DFT results

With SevenNet-0 (machine-learned potential), we obtain for K₂AlInTe₄ in I4̄2m a G_VRH of 6.54 GPa, an aggregate Young's modulus Y (VRH) of 16.90 GPa, a C11 of 20.53 GPa, a C12 of 8.54 GPa, a C13 of 6.83 GPa and a C33 of 41.65 GPa.
With RPA@r2SCAN, we obtain for Sc₂ZnSnN₄ in Pm (remark: doubtful: it includes the strain energy of another functional's geometry) a formation energy of -0.9 eV/atom.
Calculations on SrIn5 in P6/mmm with DFT (PBEsol) yield a volume per atom of 27 A^3/atom.
With AM05, we obtain for In₃BP₃Sb in Amm2 a theoretical E_gap of 0.3 eV.